compound & symmetry & case & method & γ$_{avg}$ [J/m^2] & mean tensile surface stress averaged over in-plane directions [N/m] \\
\hline
Ca$_{3}$TaO$_{6}$ (21$\bar{3}$1) & R$\bar{3}$ & terminated by a half layer of O, with Ta, 2 O and O beneath and, on the other side, terminated by a half layer of O, with O, O, CaO$_{2}$, 2 Ca, Ta, 2 Ca, CaO$_{2}$, O, O, 2 O and Ta beneath & r2SCAN & 0.69 & 0.7 \\